ordered AlAs$_{0.25}$P$_{0.75}$ (space group P$\bar{4}$3m) by PBE+D3(BJ) => direction-averaged hole mass m$_{h}$ (harmonic mean) 0.321 m_e, Hill-averaged shear modulus G$_{H}$ 46.72 GPa, polycrystalline Young's modulus (Hill) 118.2 GPa, highest Γ-point phonon frequency of the simulation cell 434.8 cm-1, AlP–AlAs mixing energy (F$\bar{4}$3m endmembers as reference) 6.562 meV per atom, VRH Poisson's ratio 0.265
(010) ordered Cd$_{0.5}$Zn$_{0.5}$Se surface (space group Cm), 4.1 Å thin film by PBE (remark: doubtful: it includes the strain energy of another functional's geometry) => surface formation energy 0.18 J/m²
O$_{2}$S$_{3}$SeTiZr, sheet by LDA (remark: doubtful) => VBM depth below vacuum 5.40 eV
ordered W$_{0.5}$Mo$_{0.5}$Se$_{0.5}$Te$_{1.5}$ (space group Pm), sheet, 1-layer slab by rev-vdW-DF2 (remark: doubtful) => VBM depth below vacuum 5.22 eV